Computed values

When Si on N's site in wurtzite GaN (P63mc) (charge 0, Cs but nearly C3v symmetry) is calculated with DFT (r2SCAN), the mean distance from Si to 4 Ga neighbours (for the defect's Si) is 2.231 Å and the net spin moment is 1 μB.

When a Si substitutional on As in ZB gallium arsenide (-1 charge state, Td symmetry) is calculated with DFT (r2SCAN), the mean distance from Si to 4 Ga neighbours (for the defect's Si, 64-site cell, one k-point) is 2.372 Å and the net spin moment is 0 μB.